Simulation summary

| Formula | System | Functional | Remark | net Mo atom uptake per ALD cycle at 300 °C [atoms/nm²] |
|---|---|---|---|---|
| thermal ALD of Mo on Mo(110) from MoO2Cl2, then Al(CH3)3 | doses: 10 Pa for 2 s then 100 Pa for 10 s, with 5 s purges | a mean-field microkinetic model on optB88-vdW//rev-vdW-DF2 (worse than guessing on published processes) | this model missed its lab check; saturation is unsure, as dense layers rebuild the surface; no growth of Mo, with solid Al2O3 favoured; that may be false, as this functional puts deposition too far uphill | 0.00 |